First-principles data

Ti6O in P-31m was studied in WC, where its ΔEf equals -0.89 eV per atom.
Within rev-vdW-DF2, Cd2TeS in P4/mmm is found to have a ΔEf of -0.38 eV per atom.